DFT results

zinc blende AlN co-doped with 4.17% Be and 4.17% Zr on the cation sites, stress-free, one quasi-random Al44Be2Zr2N48 cell | r2SCAN+rVV10 (remark: not checked against measurements) | energy relative to the wurtzite phase 62.6 meV per formula unit